HSE06 gives copper in an interstitial position (Cu_i) in ZnSnO3 glass (mean across sites) (remark: this method missed its lab check; a learned potential made the glass; only 1 of 6 sites gave a value) a vertical level above valence band (charge +2 to +1) of 3.06 eV, a vertical level below conduction band (charge +2 to +1) of -0.57 eV, a vertical level above valence band (charge 0 to +1) of 1.41 eV, a vertical level below conduction band (charge 0 to +1) of 1.03 eV, a vertical level above valence band (charge -1 to 0) of 1.69 eV and a vertical level below conduction band (charge -1 to 0) of 0.75 eV.
r2SCAN+rVV10 predicts that amorphous In88Ga6Si6 oxide (remark: a learned potential made the glass) has a Cahill-Pohl minimum thermal conductivity at 300 K of 0.88 W/(m K), a Cahill-Pohl minimum thermal conductivity at high temperature of 0.98 W/(m K), a longitudinal speed of sound of 4.90 km/s and a transverse speed of sound of 2.48 km/s.